Calculated properties

m-ZrO2, Si–Sr complex (Si(Zr)–Sr(Zr)), -1 charge state, S = 1/2, symmetry close to C1 | DD-PBE0 on HSE06 geometries (remark: this charge is never the stable one) | net spin on all the O atoms: 1.02 electrons | net spin on all the Si atoms: 0.00 electrons | net spin on all the Sr atoms: 0.01 electrons | net spin on all the Zr atoms: -0.02 electrons